Simulation summary

RPBE on r2SCAN geometries gives the recoil ejection of MoH2 from the surface of (110) surface of molybdenum, initially bare, with 28.6 hydrogen atoms added per square nanometer (MoH₂ kicked collectively along the outward normal, 6 Mo–Mo + 5 Mo–H bonds to the surface, Mo depth 1.59 Å below the top atom, cell area 0.84 nm², 0 K) (remark: the same calculation in r2SCAN missed its lab check on differences between elements' cohesive energies) an energy required to fully detach neutral MoH₂ without re-optimisation of either fragment of 6.62 eV.
r2SCAN+rVV10 predicts that the band of the umbrella of CH3 bonded to Si (3 modes per cell) at the reacting site before the step O-SiMe3* + GaMe3 → O-GaMe2* + SiMe4 (earlier: SiMe3(NMe2) binds at O-H and loses NMe2 as HNMe2) on hydroxylated α-cristobalite SiO₂(101) (single silanols, 4.9 OH/nm²) (1.6 nm² per periodic cell) (remark: not checked against measurements) has an out-of-plane IR intensity per cell of 18 km/mol.
r2SCAN gives a tungsten–aluminum defect pair (W_Hf–Al_Zr) in HfZrO₄ [Pc, #7] (+1 charge state, polar o-phase, Hf and Zr ordered on alternate (001) planes) (remark: such values missed their lab check) an O 1s initial-state CLS (binding-energy scale, perfect-crystal reference) of one atom at a distance of 1.3 Å from the defect centre of 0.69 eV, an O 1s initial-state CLS (binding-energy scale, perfect-crystal reference) of one atom at a distance of 1.7 Å from the defect centre of -0.16 eV, an O 1s initial-state CLS (binding-energy scale, perfect-crystal reference) of one atom at a distance of 2.2 Å from the defect centre of 0.84 eV, an initial-state O 1s core-level binding energy shift relative to pristine bulk for an atom 2.5 Å from the defect center (3rd highest value among 3 inequivalent site types at that distance) of -0.31 eV, an initial-state O 1s core-level binding energy shift relative to the pristine crystal for an atom 2.5 Å from the defect center (2nd highest value among 3 inequivalent site types at that distance) of -0.15 eV and an oxygen 1s initial-state core-level shift (CLS) in binding energy with respect to the pristine crystal, for the one atom with the highest value among 3 inequivalent types 2.5 Å from the center of the defect of 1.41 eV.
HSE06 predicts that bismuth replacing yttrium in cubic Y₂O₃ [Ia3̄, #206] (Y site with 6 O ligands, mean bond length 2.28 Å, net spin moment 0 μB when the charge is -2 and 1 μB when it is -3, metastable geometry at charge -3) (remark: one charge is never the lowest (negative U); one charge would lose its carrier to a band; from an extrapolated curve; such values missed their lab check) has a Franck–Condon energy E_FC in final charge state -3, from the ground-state geometry of initial charge state -2 of 1.34 eV and a dimensionless Huang–Rhys coupling constant S for the defect relaxing in charge state -3 from its charge -2 geometry of 58.
PBEsol ΔSCF on r2SCAN+rVV10 geometries predicts that a C atom (in CH3; bonded to 3 H, and to 3 Ru of the surface) of reacted Pt(MeCp)Me3 (split into C2H6Pt (on Ru), C6H7 (on Ru) and CH3 (on Ru)) on Ru(0001) (clean surface) (0.99 nm⁻² coverage) (remark: not checked against measurements; other products may be lower) has a C 1s XPS chemical shift vs. C bonded to 3 H and Pt in gas-phase (MeCp)PtMe3 (adsorbate-free surface work function added) of 0.12 eV.
r2SCAN predicts that a magnesium–carbon defect pair (Mg_Si–C_Si) in 4H-SiC [P6₃mc, #186] (4H polytype, -2 charge state, C1 symmetry) has an average C–C bond length over 2 bonds to the defect C of 1.624 Å and a total spin magnetic moment of 0 μ_B.
r2SCAN ΔSCF on r2SCAN+rVV10 geometries gives an N atom (bonded to 2 C and Hf, and to Hf of the surface; one of 2 alike) of intact adsorbed Hf(NMe2)4 on clean (001)-oriented monoclinic HfO₂ surface (0.95 nm⁻² coverage) (remark: not checked against measurements; the surface is metastable, as it has a lower form; partly dissociated, with a bond stretched by over 18%; includes a rearrangement of the slab) a shift of the nitrogen 1s binding energy from that of nitrogen bonded to 2 C and one Hf in tetrakis(dimethylamino)hafnium vapour of 0.22 eV, a ΔBE_initial(N 1s) relative to N bound to 2 C and Hf in gas-phase TDMAHf of 1.37 eV and a screening component of ΔE_B(N 1s) vs. N bound to 2 C and Hf in TDMAH vapor of -1.15 eV.
RPBE on r2SCAN geometries predicts that antimony diffusion by exchange with a vacancy in IrO₂ [P4₂/mnm, #136] (substitutional on the Ir site, paired with V_Ir) (remark: not checked against measurements; a structure wasn't relaxed in its final electronic state; activation energies built on it missed their lab check) has a migration barrier in all three dimensions of 4.26 eV and an E_saddle,max (solute hops) − E_min (solute–vacancy pair) of 3.16 eV.
DD-PBE0 on HSE06 geometries predicts that a lithium–fluorine defect pair (Li_Ga–F_O) in beta-Ga₂O₃ [C2/m, #12] (charge +1, spin 1, on the Ga site with 4 O at a mean 1.84 Å and the O site with 3 Ga at a mean 1.91 Å, about Cs symmetry, nucleus: O with 3 Ga at 1.85 to 2.00 Å, 2.48 Å from the atom with the most spin, mean of 2 alike) has an isotropic ¹⁷O hyperfine constant A_iso of -18.3 MHz, an anisotropic part b of the ¹⁷O hyperfine interaction (A∥ = a_iso + 2b) of -11.9 MHz, a ¹⁷O quadrupole coupling constant of 3.30 MHz and a ∫(ρ↑ − ρ↓) dV over the atom's Voronoi cell of 0.134 electrons.
HSE06-D3(BJ)//r2SCAN+rVV10 gives the reaction AlMe3 → AlMe2* + Me* (dissociative adsorption) on clean Ge(100)-p(2×2) with buckled dimers (in-plane supercell area 1.28 nm²) (remark: not checked against measurements) a reaction energy ΔE, separated reactants → product of -1.94 eV and an energy of the product at the best site found, relative to the separated reactants of -2.07 eV.
r2SCAN gives Ga at the Ru(0001)/O-terminated α-quartz SiO₂(0001) coincidence interface (most favorable segregation site, 1 solute per 0.82 nm², supercell with 13:4 surface cells, rotation angle 13.9°, in-plane strains in SiO₂ of -0.9% and -0.9%) (remark: an idealized interface, with no sites tried inside the SiO2) a shortest Ga-O distance from the solute of 1.83 Å, a shortest Ga-Ru distance from the solute of 2.50 Å, a net Bader charge of the Ga solute of 1.41 e and a volume of the Voronoi polyhedron around the Ga solute of 11.3 Å3.
RPBE ΔSCF on r2SCAN+rVV10 geometries predicts that an F atom (bonded to Si of the surface; one of 3 alike) of reacted SF4 (split into FS (on Co and Si) and 3 × F (on Si)) on clean CoSi₂(111) surface with Si–Co–Si trilayer termination (0.91 nm⁻² coverage) (remark: not checked against measurements; other products may be lower) has a ΔE_B(F 1s) + Φ(adsorbate-free surface), relative to the average over 4 F bonded to S in gaseous SF₄ of -3.84 eV.